Computed values

Calculations on orthorhombic TaWAs2 (Pmm2) (-3.6% biaxial strain in the (100) plane) with LDA+SOC yield a DOS near EF (about ±0.2 eV) of 0.396 states/eV per atom and an average vF of 4.051 10⁵ m/s.